Computed values

Within PBEsol, the band of the C-C stretch of CH3 bonded to C (mixed with the C-C stretch of CH bonded to two C and Ru; the higher in wavenumber of 2 such; one mode per cell) at the reacting site after the step O-H* + Ru(EtCp)(dmpd) → O-Ru(dmpd)* + EtCpH (dmpd = 2,4-dimethylpentadienyl) on α-cristobalite SiO2(101) with 4.9 single silanols per nm² (1.6 nm² cell) (remark: not checked against measurements; the product may have lower forms) is found to have an IR intensity per cell from the dynamic dipole normal to the surface of 1.0 km/mol.